DFT results

- Sr5Cd2Sb5F (001) in #63, outermost layer Sb, subsurface Sr2SbF: r²SCAN+rVV10 work function Φ 4.31 eV
- L12 Cu3Zn (111), outermost layer Cu3Zn, subsurface Cu3Zn: r²SCAN work function Φ 4.86 eV
- La2Rh2CuGe3 in Amm2, (010) surface, ending in La2Rh2CuGe3 over La2Rh2CuGe3: r²SCAN work function Φ 3.50 eV
- Y4RhZn2Al (01-12) in #166, outermost layer Zn, subsurface Y: r²SCAN work function Φ 3.05 eV
- half-Heusler MgNiBi (100), outermost layer MgBi, subsurface Ni: r²SCAN work function Φ 3.91 eV
- La4SnBi2 (110) in #122, outermost layer half a plane of La, subsurface Bi: r²SCAN+rVV10 work function Φ 2.91 eV
- Mg5TiZn6 (001) in #65, outermost layer 3 Mg, subsurface 3 Zn: r²SCAN work function Φ 3.55 eV
- rock-salt HoSe in Fm-3m, (110) surface, ending in half a plane of HoSe over HoSe: r²SCAN work function Φ 2.50 eV